DFT results

- ordered MgS0.2Te0.8 (space group R3m): LDA density 3.653 g/cm³, mean distance to the nearest neighbour 2.655 Å, lattice constant a 4.394 Å, lattice constant c 54.16 Å, mean distance from the Mg site to its 4 nearest neighbours 2.701 Å
- Ca5ZnO6 (space group P-3m1): LDA density 4.032 g/cm³, mean distance to the nearest neighbour 2.305 Å, lattice constant a 3.291 Å, lattice constant c 15.88 Å, mean distance from the Ca site to its 6 nearest neighbours 2.340 Å